First-principles data

With r²SCAN, we obtain for orthorhombic HfZrZn2In in Amm2, No. 38 an interband ε2 (0.5 eV) of 30, an interband ε2 (0.75 eV) of 29, an interband ε2 (1 eV) of 29, an interband ε2 (1.25 eV) of 28, an interband ε2 (1.5 eV) of 25 and an interband ε2 (2 eV) of 21. With r²SCAN, we obtain for Dy5Si3C in P63/mcm an interband ε2 (3 eV) of 12 and an interband ε2 (5 eV) of 9.8. With r²SCAN, we obtain for hexagonal Pt2SnSb in P-6m2, No. 187 an interband ε2 (3 eV) of 8.5 and an interband ε2 (5 eV) of 9.8. With r²SCAN, we obtain for orthorhombic Mg2Rh in Pnma, No. 62 an interband ε2 (3 eV) of 9.8 and an interband ε2 (5 eV) of 4.1.